r2SCAN+rVV10 predicts that a loss peak (mostly the O-H stretch of OH bonded to Hf) in the infrared difference spectrum (after less before, reacting groups only, field normal to the surface, 20 cm-1 line width) of the step O-H* + HfBr4 → O-HfBr3* + HBr on hydroxylated monoclinic HfO2(-111), with 2.3 terminal OH and 2.3 bridging OH per nm² (1.3 nm² cell) (remark: such values missed their lab check in r2SCAN+rVV10; the product may have lower forms) has a ν̃_harm of 3809 1/cm.
RPBE at r2SCAN's lattice gives the N_i–S_Si pair in c-Si (charge +1, Cs symmetry, local vibrational mode: the highest of 3) a harmonic frequency calculated in the 64-atom host supercell with one k-point of 1023 1/cm.
PBEsol at r2SCAN's lattice gives the H_i–C_O pair in quartz (SiO2) (space group P3221, No. 154) (charge -1, C1 symmetry, local vibrational mode: the highest of 2, mainly a stretch of C-H) a ν_harm of 3095 1/cm.
rev-vdW-DF2 predicts that the band of the bend of OH bonded to Hf and Zr (the 2nd highest in wavenumber of 3 such; one mode per cell) at the reacting site after the step O-H* + HfCl4 → O-HfCl3* + HCl on hydroxylated monoclinic ZrO2(-111), with 4.5 bridging OH per nm² (1.3 nm² cell) (remark: such values missed their lab check in r2SCAN+rVV10; the product may have lower forms; less sure, as it couples to atoms that were held) has a ν̃_harm of 582 1/cm.
GGA-PBEsol gives the band of the N-H stretch of hydrogen-bonded NH bonded to two Si (one mode per cell) at the reacting site after the step N-H* + SiMe3Cl → N-SiMe3* + HCl on β-Si3N4(0001) with surface densities of 6.0 nm⁻² for NH2 and 6.0 nm⁻² for NH (1.5 nm² surface cell) (remark: such values missed their lab check in r2SCAN+rVV10; the product may have lower forms) a ν̃_harm of 3058 1/cm.